First-principles data

Mo2O7Zn (P2_1, No. 4)
functional: r2SCAN
average electron effective mass: 11.00 m_0